DFT results

With r2SCAN+rVV10, we obtain for CrN(100) (Fm-3m) on a GeTe(100) (Fm-3m) substrate a work of separation per unit area of 0.979 J m-2, a minimum distance across the interface d_min of 2.81 Å and an interface dipole of 0.0853 eV. Calculations on the B(01-12) (R-3m)/CuInSe₂(101) (I-42d) interface with r2SCAN+rVV10 with HSE06 band edges yield a valence-band offset (film minus the substrate) of 0.675 eV and a conduction-band offset (film minus the substrate) of 1.99 eV. Calculations on LaRh₂(111) (Fd-3m) on a LiCoO₂(0001) (R-3m) substrate with r2SCAN+rVV10 yield a minimum distance across the interface d_min of 2.53 Å and an interface dipole of 1.07 eV. Calculations on Co1 La8 in Fm-3m with r2SCAN meta-GGA yield an average volume per atom of 36.2 Å^3/atom. With r2SCAN+rVV10, we obtain for P63/mmc Ti(10-10) on I4/mmm TiAl3(101) a work of separation per unit area of 4.27 J m-2, a minimum distance across the interface d_min of 2.63 Å and a contact potential across the interface of -0.508 eV. Calculations on the InGaAs (In fraction 0.1875)/Al₀.₁₂₅Ga₀.₈₇₅As₀.₈₇₅Sb₀.₁₂₅ interface, (001) orientation, at the in-plane lattice constant of GaAs with HSE06 + SOC yield a conduction-band offset (second layer minus the first layer) of 0.284 eV, a valence-band offset (first layer minus the second layer) of -0.0663 eV, a calculated band gap of the first layer of 1.03 eV and a calculated band gap of the second layer of 1.25 eV. Calculations on KCl(100) (Fm-3m) on an YNiSb(110) (F-43m) substrate, coincidence cell 3 with r2SCAN+rVV10 yield a work of separation per unit area of 0.530 J m-2, a minimum distance across the interface d_min of 2.83 Å and an interface dipole of -1.43 eV. With r2SCAN+rVV10 with HSE06 band edges, we obtain for the ScAuSn(100) (F-43m)/BaTiO₃(100) (P4mm) interface a valence-band offset (film minus the substrate) of 3.40 eV and a conduction-band offset (film minus the substrate) of 0.276 eV. With HSE06 + SOC, we obtain for In0.3125Al0.6875P/Al0.5Ga0.5As0.75P0.25 on Al0.375Ga0.625P(001) a conduction-band offset (second layer minus the first layer) of 0.201 eV, a valence-band offset (first layer minus the second layer) of -0.499 eV, a calculated band gap of the first layer of 2.00 eV and a calculated band gap of the second layer of 1.70 eV. With r2SCAN+rVV10, we obtain for BiO₂(111) (C2/c) on a TeO₂(110) (P4₁2₁2) substrate a work of separation per unit area of 0.985 J m-2, a minimum distance across the interface d_min of 1.89 Å and an interface dipole of 1.43 eV. Calculations on C1 Ta1 V2 in Cmcm with r2SCAN meta-GGA yield a net magnetization of 0.00 Bohr magnetons per atom. Calculations on a Ti₃Y gate on a-Al₂O₃ with r2SCAN meta-GGA (remark: a learned potential made the glass; this method failed a lab check: effective work function on HfO₂) yield an effective metal work function of 3.52 eV.